Formula; Symmetry; Case; Functional; Room-temperature resistivity [uOhm cm]; lab value
Ti2CAs; R3m; -; r2SCAN meta-GGA; 34.8; -
Ag2PdZr; I4/mmm; -; r2SCAN meta-GGA; 52.0; -
TiTa2CN2; Ama2; -; r2SCAN meta-GGA; 99.3; -
RuMoTaHf; P4mm; -; GGA-PBEsol; 14.7; -
Al4RhBaSi2; P4/mmm; -; r2SCAN meta-GGA; 29.8; -
Al2W3Ti3C4; P3m1; -; GGA-PBEsol; 67.8; -
CuY2Lu; P4/mmm; at the lattice parameters of LaY2Cu; GGA-PBEsol; 61.2; -
Ti3N; Cmmm; -; GGA-PBEsol; 29.2; -
dinickel phosphide; P-62m; -; r2SCAN meta-GGA; 41.8; resistivity = 32 μΩ cm (293 K)
AuPt; P6_3/mmc; -; GGA-PBEsol; 5.7; Au0.5Pt0.5 (alloy): resistivity = 43.5 μΩ cm (quenched single-phase solid solution, approximate maximum near 50% Au)
LaPdSiN; P4/nmm; -; GGA-PBEsol; 28.0; -
SnMoNb6; Pm-3; -; r2SCAN meta-GGA; 55.8; -
Rh2CaB2; Fddd; -; GGA-PBEsol; 39.9; -
Ga2ZnIr2Mg; P-3m1; -; GGA-PBEsol; 20.8; -
Ga2PtSrSi; I4mm; -; r2SCAN meta-GGA; 20.1; -
RuAl3; P-3m1; -; GGA-PBEsol; 14.6; -